Sc4Au3Sn (R-3m) by r²SCAN -> density of states at the Fermi level 0.48 per eV per atom
Mg2Pd3 (C2/m) by r²SCAN -> density of states at the Fermi level 0.26 per eV per atom
Mg4MnPt5 (P4/mmm) by r²SCAN -> density of states at the Fermi level 0.22 per eV per atom
MgAg2Zn3 (Fmmm) by r²SCAN -> density of states at the Fermi level 0.21 per eV per atom
GdCoGa5 (P4/mmm) by r²SCAN -> density of states at the Fermi level 0.27 per eV per atom
Er12Re5C15 (P-62m) by r²SCAN -> density of states at the Fermi level 0.19 per eV per atom
LuCoSi (Pnma) by r²SCAN -> density of states at the Fermi level 0.58 per eV per atom
Sr3SbSe4 (I4/mmm) by r²SCAN+rVV10 -> density of states at the Fermi level 0.11 per eV per atom
Y2NiRh3Ga4 (P-4m2) by r²SCAN -> density of states at the Fermi level 0.46 per eV per atom
MgNi5Ga4 (P4/mmm) by r²SCAN -> density of states at the Fermi level 0.48 per eV per atom
ScZr3Sn (P-1) by r²SCAN -> density of states at the Fermi level 0.74 per eV per atom
Sc2Rh5P2 (P4/mmm) by r²SCAN -> density of states at the Fermi level 0.39 per eV per atom
CrFe6Ge (Pm-3) by r²SCAN -> density of states at the Fermi level 0.59 per eV per atom
Sc5Mg (P4/mmm) by r²SCAN -> density of states at the Fermi level 0.62 per eV per atom
Sr2CaMnO6 (Pm) by r²SCAN+U -> density of states at the Fermi level 0.43 per eV per atom
CoNi2Cu (P4/mmm) by r²SCAN -> density of states at the Fermi level 0.74 per eV per atom
PaPtCu (P6_3/mmc) by r²SCAN -> density of states at the Fermi level 0.62 per eV per atom
Co3Ge4 (Pnma) by r²SCAN -> density of states at the Fermi level 0.18 per eV per atom
Y3Ir2Pd (Cmmm) by r²SCAN -> density of states at the Fermi level 0.38 per eV per atom
Y3AuC2 (P6_3/mmc) by r²SCAN -> density of states at the Fermi level 0.076 per eV per atom
Ti2Rh2Cu2InAl (P-4m2) by r²SCAN -> density of states at the Fermi level 0.75 per eV per atom
FeZnGe4 (I4/mcm) by r²SCAN -> density of states at the Fermi level 0.19 per eV per atom
CaYNi2In4 (Amm2) by r²SCAN -> density of states at the Fermi level 0.46 per eV per atom
Ti3PdC (I4/mcm) by r²SCAN -> density of states at the Fermi level 0.42 per eV per atom